* AlGa3PAsSb2 (Pm): DFT (PBEsol) formation enthalpy -0.20 eV/atom
* tetragonal GeSiS4 (I-4): DFT (LDA) (remark: doubtful: it includes the strain energy of another functional's geometry) formation enthalpy -0.57 eV/atom
* TiTaNbRh (F-43m): hybrid DFT (HSE06) (remark: doubtful: it includes the strain energy of another functional's geometry) formation enthalpy -0.40 eV/atom
* TaAsO5 (P4/nmm): r²SCAN+D3(BJ) (remark: doubtful: it includes the strain energy of another functional's geometry) formation enthalpy -2.22 eV/atom
* orthorhombic LiLaSrSSe2 (Cmcm): DFT (PBEsol) formation enthalpy -1.87 eV/atom
* orthorhombic AuLaOS (Cmme): DFT (LDA) formation enthalpy -2.19 eV/atom
* rhombohedral CdRh3Ca2 (R-3m): DFT (r2SCAN) formation enthalpy -0.41 eV/atom
* rhombohedral MgSrSeTe (R3m): DFT (PBEsol) formation enthalpy -1.42 eV/atom